We ran G0W0 from HSE06 on F4 Mn2 O1 Zn1 (space group No. 44) (start: HSE06) and found that its HSE06+G0W0 band gap is 5.64 eV, its minimum spin-conserving direct band gap (HSE06+G0W0) is 5.96 eV, its CBM spin splitting ΔE_CBM (G₀W₀/HSE06) is 0.00 eV and its VBM exchange splitting ΔEex (G₀W₀/HSE06) is 0.00 eV. We ran G0W0 from HSE06 on zincblende CoO (start: HSE06) and found that its HSE06+G0W0 band gap is 2.63 eV, its minimum spin-conserving direct band gap (HSE06+G0W0) is 2.73 eV, its CBM spin splitting ΔE_CBM (G₀W₀/HSE06) is 0.00 eV and its VBM exchange splitting ΔEex (G₀W₀/HSE06) is 0.00 eV. When Fe3 Li1 O4 (space group No. 2) (start: HSE06) is calculated with G0W0 from HSE06, the HSE06+G0W0 band gap is 1.03 eV, the minimum spin-conserving direct band gap (HSE06+G0W0) is 1.03 eV, the CBM spin splitting ΔE_CBM (G₀W₀/HSE06) is 1.71 eV and the VBM exchange splitting ΔEex (G₀W₀/HSE06) is 0.20 eV. When Fe1 O3 Zn2 (space group No. 36) (start: HSE06) is calculated with G0W0 from HSE06, the HSE06+G0W0 band gap is 1.31 eV, the minimum spin-conserving direct band gap (HSE06+G0W0) is 1.39 eV, the CBM spin splitting ΔE_CBM (G₀W₀/HSE06) is 0.00 eV and the VBM exchange splitting ΔEex (G₀W₀/HSE06) is 0.00 eV. We ran G0W0 from HSE06 on Cd1 F4 Fe1 (space group No. 88) (start: HSE06) and found that its HSE06+G0W0 band gap is 4.03 eV, its minimum spin-conserving direct band gap (HSE06+G0W0) is 4.11 eV, its CBM spin splitting ΔE_CBM (G₀W₀/HSE06) is 0.00 eV and its VBM exchange splitting ΔEex (G₀W₀/HSE06) is 0.00 eV. We ran G0W0 from HSE06 on Cr1 H2 O2 (space group No. 98) (start: HSE06) and found that its HSE06+G0W0 band gap is 4.52 eV, its minimum spin-conserving direct band gap (HSE06+G0W0) is 4.88 eV, its CBM spin splitting ΔE_CBM (G₀W₀/HSE06) is 0.00 eV and its VBM exchange splitting ΔEex (G₀W₀/HSE06) is 0.00 eV.